Simulation summary

Compound	System	Theory	Remark	Result
CH$_3$CH$_2$CHC on Al-terminated Al$_3$Ti(110)	-	RPBE//rev-vdW-DF2	the same calculation in rev-vdW-DF2 missed its lab check	ΔE$_{form}$ (ref. CH$_4$(g) and H$_2$(g)) 4.64 eV
N-for-O substitution in amorphous In-Zn oxide with 2 In to every 1 Zn	O site with Zn–O = 1.98 Å and In–O = 2.12, 2.12, 2.59 Å before defect formation, E$_F$ = E$_{CBM}$, chemical potentials from ½N$_2$ and ½O$_2$	DD-PBE0	a learned potential made the glass; not checked against measurements, and a related check on crystals missed; one site in one model	ΔE$_f$ (charge +1) 5.62 eV; ΔE$_f$ (charge -1) 4.03 eV
Al/Sc-terminated Al$_3$Sc(111) with adsorbed BBB	-	r2SCAN+rVV10//rev-vdW-DF2	the same calculation in rev-vdW-DF2 missed its lab check	ΔE$_{form}$ (ref. BH$_3$(g) and H$_2$(g)) -1.04 eV
SiCl(CH$_3$)$_2$/Ir(111) adsorption system	-	rev-vdW-DF2	this method missed its lab check	formation energy ΔE$_f$ with respect to gaseous CH$_4$, SiH$_4$, HCl and H$_2$ -2.27 eV
O adatom on the Mo(110) surface with an initial Br areal density of 5.3 nm⁻²	in-plane cell area 1.12 nm²	optB88-vdW//rev-vdW-DF2	the same calculation in rev-vdW-DF2 missed its lab check on clean surfaces	ΔE$_{form}$ (ref. H$_2$O(g) and H$_2$(g)) -1.52 eV; change in adsorbate binding energy from the clean surface (positive = weakened, negative = strengthened) 0.39 eV
fluorine substituting for oxygen in amorphous indium gallium zinc oxide (In:Ga:Zn = 3:1:1)	replacing O that was bonded to Zn at 1.96, 2.06 and 2.14 Å and In at 2.08 Å, Fermi energy at the conduction band edge, with respect to ½F$_2$ and ½O$_2$	r²SCAN	a learned potential made the glass; not checked against measurements; one site in one model	ΔE$_f$ (charge +1) -1.65 eV
interstitial O in amorphous InGaZnO4	at a site where it rests at charge 0 as a peroxide ion, with O bonded to Ga at 1.94 Å, Ga at 2.32 Å, and O bonded to Ga at 1.89 Å, Zn at 2.27 Å, Zn at 2.36 Å, Fermi level at the conduction band minimum, against ½O2	HSE06	a learned potential made the glass; not checked against measurements, and a related check on crystals missed; one site in one model	ΔE$_f$ (charge 0) 1.14 eV; ΔE$_f$ (charge -2) -1.10 eV
RhOCp adsorbed on Rh(111)	-	r2SCAN+rVV10//rev-vdW-DF2	the same calculation in rev-vdW-DF2 missed its lab check; the slab's lower magnetic state isn't used	E$_{form}$ using solid Rh and CH$_4$, H$_2$O and H$_2$ gases as references 6.07 eV